First-principles data

## RbAuO₂ in C2/m, No. 12
HSE06 results
computed VBM–CBM gap: 2.9 eV

## In2Al2PAs3 in R3m
GGA-PBEsol results
softest optical mode frequency at q = 0 (negative if unstable): 41.80 1/cm

## In₄N₂PAs in Pm, No. 6
MS-PBEl results
density of electronic states g(E) within roughly 0.2 eV on either side of the Fermi level: 0.140 states/eV per atom

## Ni2In-type CaH₂ in P6₃/mmc, No. 194, initial space group P63/mmc
TPSS results
ΔE relative to Pnma: 52.08 meV per atom

## C15 TiCr₂, shear strain of +1.12% between the [001] and [110] directions
r²SCAN results
softest optical mode frequency at q = 0 (negative if unstable): 235.7 1/cm

## AlSCl in P-1, No. 2
HSE06+D3 results
computed VBM–CBM gap: 5.1 eV

## In₄BP₅ in R3m, No. 160
r2SCAN+D3(BJ)-ATM results
density of electronic states g(E) within roughly 0.2 eV on either side of the Fermi level: 0.028 states/eV per atom

## ordered Rb₀.₅Li₀.₅Br in Immm, No. 71, +1.5% uniaxial deformation along [100], cell otherwise fixed
r2SCAN+SOC results
strain energy per atom: 0.654 meV per atom
axial stress under uniaxial loading (tensile positive): 0.437 GPa

## Rb2MnBr4 in I4/mmm
MACE-MPA-0 (machine-learned potential) results
remark: not the ground state
ΔEf: -1.5 eV atom⁻¹

## GaAs in P42/mnm
r2SCANh results
computed VBM–CBM gap: 1.5 eV
experimental value: GaAs (cubic, F-43m): band gap 1.4 eV (298 K)

## Cd₂SnSe₂Te in C2/m, No. 12
HSE06 results
computed VBM–CBM gap: 0.0 eV

## Au₃Ga₂ in P-3m1, No. 164
HSE06 results
ΔEf: -0.1 eV atom⁻¹